Calculated properties

When FrScTe2 (P63/mmc) is calculated with PET-MAD-S 1.6 (machine-learned potential), the bulk modulus is 30 GPa.
We ran GGA-PBEsol on ScZnGaGe (Pmmm) and found that its density of states within about 0.2 eV of the Fermi level is 0.407 states/eV per atom, its mean Fermi velocity is 6.484 10⁵ m/s, its shear modulus (Hill average) is 41.41 GPa, its Young's modulus (Hill average) is 107.4 GPa, its Drude plasma energy (mean over directions) is 6.746 eV and its resistivity times mean free path, ρλ (mean over directions) is 9.301 10⁻¹⁶ Ω m².